BaFe4O7 (P63/m); HSE06 (remark: not the ground state; doubtful: it includes the strain energy of another functional's geometry); formation energy from the elements: -1.92 eV atom⁻¹
AtI3N4Zr4 (No. 2); PET-MAD-S 1.6+D3(BJ) (machine-learned potential); formation energy from the elements: -1.76 eV atom⁻¹
La2P3Pd4 (No. 119); PBEsol; formation energy from the elements: -1.15 eV atom⁻¹
Au3Mg5 (No. 65); PET-MAD-S 1.6 (machine-learned potential); formation energy from the elements: -0.50 eV atom⁻¹
BaRh3Zn2 (No. 191); vdW-DF-C09; formation energy from the elements: -0.30 eV atom⁻¹
C2Sc3Y3 (No. 5); SevenNet-l3i5 (machine-learned potential); formation energy from the elements: -0.35 eV atom⁻¹
Zn4HgS4Te (Cm); MS1 (remark: doubtful: it includes the strain energy of another functional's geometry); formation energy from the elements: -0.58 eV atom⁻¹
Ba5Sn (No. 123); r2SCAN; formation energy from the elements: -0.24 eV atom⁻¹